{"formula": "HoPO₄", "sg": "#141", "xc": "HSEsol", "remark": "the highest polar mode's", "TO phonon at Γ [cm⁻¹]": 1094}
{"formula": "Al₁₄Ca₁₂O₃₃", "sg": "#82", "xc": "GGA-PBE", "remark": "the highest polar mode's", "TO phonon at Γ [cm⁻¹]": 891}
{"formula": "rock salt MgS", "sg": "#225", "xc": "rVV10", "TO phonon at Γ [cm⁻¹]": 216, "measured": "zone-centre TO phonon = 237 cm⁻¹ (NaCl type)"}
{"formula": "rock salt NiO", "xc": "r²SCAN+D4", "TO phonon at Γ [cm⁻¹]": 390, "measured": "zone-centre TO phonon = 387 cm⁻¹ (298 K, neutron scattering)"}
{"formula": "CoTiO3", "sg": "R-3", "xc": "r²SCAN+D3", "remark": "the highest polar mode's", "TO phonon at Γ [cm⁻¹]": 675}
{"formula": "perovskite CuKF₃", "sg": "#140", "xc": "HSE", "remark": "the highest polar mode's", "TO phonon at Γ [cm⁻¹]": 488}
{"formula": "monoclinic GaTe", "sg": "#12", "xc": "GGA-PBE", "remark": "the highest polar mode's", "TO phonon at Γ [cm⁻¹]": 260}
{"formula": "CdCl₂", "sg": "#166", "xc": "HSE", "remark": "the highest polar mode's", "TO phonon at Γ [cm⁻¹]": 207}
{"formula": "rock-salt LiBr", "sg": "Fm-3m", "xc": "revPBE", "TO phonon at Γ [cm⁻¹]": 113, "measured": "zone-centre TO phonon = 170.9 cm⁻¹ (300 K)"}
{"formula": "diamond (C)", "xc": "HSE06+D3", "TO phonon at Γ [cm⁻¹]": 1386, "LO phonon at Γ [cm⁻¹]": 1386, "measured": "zone-centre TO phonon = 1330 cm⁻¹ (diamond, 300 K), zone-centre LO phonon = 1332 cm⁻¹ (diamond)"}
{"formula": "anatase TiO₂", "sg": "#141", "xc": "r²SCANh", "remark": "the highest polar mode's", "TO phonon at Γ [cm⁻¹]": 431}
{"formula": "InTe", "sg": "Fm-3m", "xc": "HSEsol", "TO phonon at Γ [cm⁻¹]": 85.9}
{"formula": "beta-Mo₂Bi₂O₉", "xc": "revPBE", "remark": "the highest polar mode's", "TO phonon at Γ [cm⁻¹]": 913}
{"formula": "rock salt CaO", "sg": "#225", "xc": "r²SCAN+D3", "TO phonon at Γ [cm⁻¹]": 293, "measured": "zone-centre TO phonon = 295 cm⁻¹"}
{"formula": "rock salt KBr", "sg": "#225", "xc": "r²SCANh", "TO phonon at Γ [cm⁻¹]": 116, "measured": "zone-centre TO phonon = 116 cm⁻¹ (single crystal)"}
{"formula": "xenotime YPO₄", "sg": "#141", "xc": "PBE+D3", "remark": "the highest polar mode's", "TO phonon at Γ [cm⁻¹]": 1026}
{"formula": "monoclinic WZnO₄", "xc": "HSEsol", "remark": "the highest polar mode's", "TO phonon at Γ [cm⁻¹]": 897}
{"formula": "tetragonal Na₃PS₄", "sg": "#114", "xc": "r²SCAN", "remark": "the highest polar mode's", "TO phonon at Γ [cm⁻¹]": 560}
{"formula": "zinc blende HgTe", "xc": "B3LYP", "TO phonon at Γ [cm⁻¹]": 90.2, "measured": "zone-centre TO phonon = 116 cm⁻¹ (zincblende, 300 K)"}
{"formula": "rock salt SrO", "sg": "#225", "xc": "optB86b-vdW", "TO phonon at Γ [cm⁻¹]": 211, "measured": "zone-centre TO phonon = 227 cm⁻¹"}
{"formula": "ilmenite-type TiMgO₃", "xc": "r²SCAN+rVV10", "remark": "the highest polar mode's", "TO phonon at Γ [cm⁻¹]": 716}
{"formula": "rock salt BaO", "sg": "#225", "xc": "vdW-DF3-opt2", "TO phonon at Γ [cm⁻¹]": 103, "measured": "zone-centre TO phonon = 132 cm⁻¹ (cubic)"}
{"formula": "NdVO4", "sg": "I41/amd", "xc": "GGA-PBE", "remark": "the highest polar mode's", "TO phonon at Γ [cm⁻¹]": 781}
{"formula": "perovskite MgKF₃", "xc": "optB88-vdW", "remark": "the highest polar mode's", "TO phonon at Γ [cm⁻¹]": 465}
{"formula": "ZrRb₂F₆", "sg": "#164", "xc": "revPBE+D3", "remark": "the highest polar mode's", "TO phonon at Γ [cm⁻¹]": 472}
{"formula": "Mg3Al2Si3O12", "sg": "Ia-3d", "xc": "HSEsol", "remark": "the highest polar mode's", "TO phonon at Γ [cm⁻¹]": 996}
{"formula": "zinc blende BN", "xc": "GGA-PBEsol", "TO phonon at Γ [cm⁻¹]": 1047, "measured": "zone-centre TO phonon = 1065 cm⁻¹ (zincblende, polycrystal, polished compact, damped oscillator fit, infrared reflectivity)"}
{"formula": "PbF2", "sg": "Fm-3m", "xc": "DFT-LDA", "TO phonon at Γ [cm⁻¹]": 126, "measured": "zone-centre TO phonon = 102 cm⁻¹ (fluorite, infrared-active F1u mode)"}
{"formula": "rutile SnO2", "sg": "P42/mnm", "xc": "B3LYP", "remark": "the highest polar mode's", "TO phonon at Γ [cm⁻¹]": 573}
{"formula": "zinc blende AlSb", "xc": "LAK", "TO phonon at Γ [cm⁻¹]": 317, "measured": "zone-centre TO phonon = 316 cm⁻¹ (zincblende)"}
{"formula": "3C-SiC", "xc": "GGA-PBEsol", "TO phonon at Γ [cm⁻¹]": 787, "measured": "zone-centre TO phonon = 796 cm⁻¹ (3C, bulk value)"}
{"formula": "V₂Ba₃O₈", "sg": "#166", "xc": "PBE0", "remark": "the highest polar mode's", "TO phonon at Γ [cm⁻¹]": 900}